DFT results

CuMnV2O6 (space group R3) / PBE+U / magnetic moment 0.60 Bohr magnetons per atom